When a surface Si atom (bonded to 3 N; 0.5 Å below the surface's top heavy atom; one of 9 alike) of bare (0001) face of beta-Si$_{3}$N$_{4}$ is calculated with r2SCAN+rVV10 (remark: the surface is metastable, as it has a lower form), the shortest Si-N bond distance is 1.60 Å and the longest Si-N bond distance is 1.74 Å.